First-principles data

We ran ωB97X-D3(BJ) on the gas-phase protolysis SiH(N(CH3)2)3 + CH3SH → Si(N(CH3)2)3(SCH3) + H2 and found that its Si–S internuclear separation for the new bond in the first-listed product is 2.14 Å, its Mayer's bond order for the new silicon-sulfur bond in the first-listed product is 1.12, its Hirshfeld charge of Si in the first product is 0.41 e, its new H-H bond length (product 2) is 0.76 Å and its Mayer bond order (MBO) of the H–H bond formed in the second product is 1.00.